Calculated properties

Conduction-band electrons in C$_{10}$H$_{16}$Ag$_2$I$_4$N$_4$ in P$\bar{1}$, no. 2 was studied in HSE06 with spin–orbit coupling, where its maximum power factor per unit relaxation time (PF/τ) at 300 K equals 5.4 ×10¹⁰ W/(m K² s), its maximum power factor per unit relaxation time (PF/τ) at 600 K equals 8.6 ×10¹⁰ W/(m K² s) and its maximum power factor per unit relaxation time (PF/τ) at 900 K equals 9.8 ×10¹⁰ W/(m K² s).

Within r2SCAN with spin–orbit coupling, conduction-band electrons in AlBCu$_2$Se$_4$ in I$\bar{4}$, no. 82 is found to have a (PF/τ)_max (300 K, abs(S) ≥ 100 μV/K) of 9.0 ×10¹⁰ W/(m K² s).

Within HSE06 with spin–orbit coupling, free holes in Br$_7$STa$_3$ in Cm, no. 8 (remark: The holes are so heavy that they may hop rather than move in bands, which the calculation assumes) is found to have a maximum power factor per unit relaxation time (PF/τ) at 300 K of 8.2 ×10¹⁰ W/(m K² s), a maximum power factor per unit relaxation time (PF/τ) at 600 K of 6.6 ×10¹⁰ W/(m K² s) and a maximum power factor per unit relaxation time (PF/τ) at 900 K of 5.3 ×10¹⁰ W/(m K² s).

Free holes in AsHgInSe in R3m, no. 160 was studied in r2SCAN with spin–orbit coupling (remark: The undoped crystal's own electrons and holes change the coefficient by 10 μV/K or more up to 10¹⁹ per cm³ at 300 K, up to 10¹⁹ at 600 K and up to 10²⁰ at 900 K, and the second set's often at heavier doping and lower temperature too. Those values, of which some even have their sign reversed, hang on the gap, and on giving electrons and holes the same relaxation time. r2SCAN can close a real gap), where its maximum power factor per unit relaxation time (PF/τ) at 300 K equals 7.1 ×10¹⁰ W/(m K² s), its maximum power factor per unit relaxation time (PF/τ) at 600 K equals 25 ×10¹⁰ W/(m K² s) and its maximum power factor per unit relaxation time (PF/τ) at 900 K equals 49 ×10¹⁰ W/(m K² s).

Within r2SCAN with spin–orbit coupling, free holes in AsAuBa$_2$ in Fm$\bar{3}$m, no. 225 (remark: The undoped crystal's own electrons and holes change the coefficient by 10 μV/K or more up to 10¹⁸ per cm³ at 600 K and up to 10¹⁹ at 900 K, and the second set's often at heavier doping and lower temperature too. Those values hang on the gap, and on giving electrons and holes the same relaxation time. r2SCAN usually makes a gap too narrow. HSE06 gives these bands a gap of 0.86 eV) is found to have a (PF/τ)_max (300 K, abs(S) ≥ 100 μV/K) of 29 ×10¹⁰ W/(m K² s).

Electrons in RhP3 in Im-3 was studied in r2SCAN with spin–orbit coupling (remark: The undoped crystal's own electrons and holes change the coefficient by 10 μV/K or more up to 10²¹ per cm³ at 300 K, up to 10²¹ at 600 K and up to 10²¹ at 900 K, and the second set's often at heavier doping and lower temperature too. Those values hang on the overlap, and on giving electrons and holes the same relaxation time. r2SCAN can close a real gap. HSE06 gives these bands no gap), where its maximum power factor per unit relaxation time (PF/τ) at 300 K equals 6.0 ×10¹⁰ W/(m K² s), its maximum power factor per unit relaxation time (PF/τ) at 600 K equals 22 ×10¹⁰ W/(m K² s) and its maximum power factor per unit relaxation time (PF/τ) at 900 K equals 34 ×10¹⁰ W/(m K² s).

Conduction-band electrons in CdHg$_2$MgSe$_4$ in I$\bar{4}$2m, no. 121 was studied in r2SCAN with spin–orbit coupling (remark: The undoped crystal's own electrons and holes change the coefficient by 10 μV/K or more up to 10¹⁸ per cm³ at 900 K, and the second set's often at heavier doping and lower temperature too. Those values hang on the gap, and on giving electrons and holes the same relaxation time. r2SCAN usually makes a gap too narrow. HSE06 gives these bands a gap of 1.03 eV), where its maximum power factor per unit relaxation time (PF/τ) at 300 K equals 1.1 ×10¹⁰ W/(m K² s), its maximum power factor per unit relaxation time (PF/τ) at 600 K equals 2.9 ×10¹⁰ W/(m K² s) and its maximum power factor per unit relaxation time (PF/τ) at 900 K equals 5.4 ×10¹⁰ W/(m K² s).

Within HSE06 with spin–orbit coupling, free holes in La$_2$LiNbO$_6$ in P2$_1$/c, no. 14 is found to have a maximum power factor per unit relaxation time (PF/τ) at 300 K of 20 ×10¹⁰ W/(m K² s), a maximum power factor per unit relaxation time (PF/τ) at 600 K of 20 ×10¹⁰ W/(m K² s) and a maximum power factor per unit relaxation time (PF/τ) at 900 K of 19 ×10¹⁰ W/(m K² s).

Free holes in Mg$_6$SiSn$_2$ in Immm, no. 71 was studied in HSE06 with spin–orbit coupling, where its (PF/τ)_max (300 K, abs(S) ≥ 100 μV/K) equals 8.6 ×10¹⁰ W/(m K² s).

Conduction-band electrons in Be$_3$K$_4$O$_5$ in C2/c, no. 15 was studied in HSE06 with spin–orbit coupling, where its maximum power factor per unit relaxation time (PF/τ) at 300 K equals 3.0 ×10¹⁰ W/(m K² s), its maximum power factor per unit relaxation time (PF/τ) at 600 K equals 8.0 ×10¹⁰ W/(m K² s) and its maximum power factor per unit relaxation time (PF/τ) at 900 K equals 15 ×10¹⁰ W/(m K² s).

Conduction-band electrons in I$_2$K$_4$O$_9$ in P6$_3$/mmc, no. 194 was studied in r2SCAN with spin–orbit coupling, where its maximum power factor per unit relaxation time (PF/τ) at 300 K equals 3.4 ×10¹⁰ W/(m K² s), its maximum power factor per unit relaxation time (PF/τ) at 600 K equals 7.8 ×10¹⁰ W/(m K² s) and its maximum power factor per unit relaxation time (PF/τ) at 900 K equals 12 ×10¹⁰ W/(m K² s).

Within r2SCAN with spin–orbit coupling, free holes in BF$_5$Mg in C2/c, no. 15 (remark: The holes are so heavy that they may hop rather than move in bands, which the calculation assumes) is found to have a maximum power factor per unit relaxation time (PF/τ) at 300 K of 3.6 ×10¹⁰ W/(m K² s), a maximum power factor per unit relaxation time (PF/τ) at 600 K of 2.7 ×10¹⁰ W/(m K² s) and a maximum power factor per unit relaxation time (PF/τ) at 900 K of 2.2 ×10¹⁰ W/(m K² s).